At the PBEsol level, HfZrC2 in P4/mmm shows an a of 3.281 Å, a unit-cell edge length c of 4.639 Å, a density ρ of 9.767 g/cc, a mean nearest-neighbor separation of 2.319 Å and a shortest interatomic distance d_min of 2.319 Å.
As measured, KF (Fm-3m) has a = 5.33 Å (sodium chloride structure, 298 K) and a density of 2.48 g/cm³ (NaCl type, 293 K). According to PBEsol, carobbiite (KF) has an a of 5.306 Å, a density ρ of 2.583 g/cc, a mean nearest-neighbor separation of 2.653 Å and an average distance d_avg from K to the 6 nearest atoms of 2.653 Å.
According to r²SCAN, antimony on the tin site (SbSn) (next to 4 Sn) in ordered Sn0.5Ge0.3Si0.2 in Cm, #8 (1 in 15) has an a of 7.465 Å, a unit-cell edge length b of 4.306 Å, a unit-cell edge length c of 17.82 Å, an average distance from the dopant site to its 4 nearest neighbors of 2.819 Å and a volume change per atom of 0.594 %.
According to LDA, Ti3NbN4 in R-3m, #166 has an a of 2.975 Å and a unit-cell edge length c of 29.49 Å.
At the PBEsol level, gold on the copper site (AuCu) in CuFe2O4 in I41/amd, #141 (1 in 4) shows an a of 5.729 Å, a unit-cell edge length c of 8.204 Å, an average distance from the dopant site to its 4 nearest neighbors of 2.107 Å and a volume change per atom of 3.050 %.
At the PBE+D3(BJ) level, chlorine on the selenium site (ClSe) (next to 3 Sc) in ScNbS2Se2 in P3m1, #156 (25% Cl) (remark: doubtful) shows an a of 3.428 Å, a unit-cell edge length c of 12.13 Å and an average distance from the dopant site to its 3 nearest neighbors of 2.634 Å.
According to PBEsol, Cu substituting for Co (site 1 of 4) in MnCo7 in R-3m (1 in 28) has an a of 3.936 Å, a unit-cell edge length c of 19.33 Å, an average distance from the dopant site to its 8 nearest neighbors of 2.434 Å and a volume change per atom of 0.195 %.
According to PBEsol, GeSi2 in P-3m1, #164 has an a of 3.904 Å, a unit-cell edge length c of 9.541 Å, a density ρ of 3.396 g/cc, a mean nearest-neighbor separation of 2.366 Å and a minimum interatomic distance excluding H atoms of 2.352 Å.